FeAsO₄ (space group Pmn2₁), Ge_{Fe}, 1 out of 4; DFT-PBEsol (remark: not the ground state); total spin magnetic moment of the cell: 14 μ_B; largest on-site spin moment: 3.878 μ_B
RbIn₅S₈ (space group C2/m), As_{S} (site 2 of 4), 12.5% As-doped; DFT-PBEsol (remark: doubtful); total spin magnetic moment of the cell: 0.333 μ_B; largest on-site spin moment: 0.128 μ_B